Calculated properties

Q: What does r2SCAN+SOC give for P_Ge (site 6 of 8) in Sn5Ge8Si (space group Imm2) (substituted fraction x = 1/16)?
A: The density of states within about 0.4 eV of the Fermi level is 0.130 states/eV per atom.

Q: What does DFT-PBEsol give for V6Ni7 (space group R-3m)?
A: The density of states within about 0.4 eV of the Fermi level is 1.241 states/eV per atom, the spin polarisation near the Fermi level is 1.62 % and the largest spin moment on one atom is 0.930 μB.

Q: What does HISS give for a neutral B interstitial in ScGe3 (space group Cmcm) (32-atom cell)?
A: The density of states within about 0.4 eV of the Fermi level is 0.223 states/eV per atom.

Task: estimate the DFT-HSE06 result for Sr2LaYO8 (space group Cm) (remark: doubtful: this method may have relaxed the cell to another structure than the given one).
Answer: density of states within about 0.4 eV of the Fermi level 0.166 states/eV per atom

Q: What does MVS give for Pt5Au4 (space group I4/mmm)?
A: The density of states within about 0.4 eV of the Fermi level is 0.722 states/eV per atom.

Task: estimate the DFT-HSE06 result for neutral V_Ag in AgSb3 (space group R-3m) (supercell size: 52 atoms).
Answer: density of states within about 0.4 eV of the Fermi level 0.435 states/eV per atom

Task: estimate the PBEsol+D3(BJ) result for In3Au2P5 (space group C2/m).
Answer: density of states within about 0.4 eV of the Fermi level 0.460 states/eV per atom

Task: estimate the DFT (LDA) result for Cu2ZrTe3 (space group C2/m).
Answer: density of states within about 0.4 eV of the Fermi level 0.134 states/eV per atom

Task: estimate the DFT-r2SCAN result for Cd_Hf in B1 hafnium nitride (12.5% Cd substitution).
Answer: density of states within about 0.4 eV of the Fermi level 0.274 states/eV per atom

Q: What does DFT (LDA) give for kullerudite (nickel diselenide)?
A: The density of states within about 0.4 eV of the Fermi level is 0.642 states/eV per atom.

Q: What does DFT-r2SCAN give for Sb substituting for Sn in Sn2GeTe4 (space group P-1) (1 in 10)?
A: The density of states within about 0.4 eV of the Fermi level is 0.359 states/eV per atom.

Task: estimate the DFT-HSE06 result for BaRu2AsP (space group I4mm).
Answer: density of states within about 0.4 eV of the Fermi level 0.246 states/eV per atom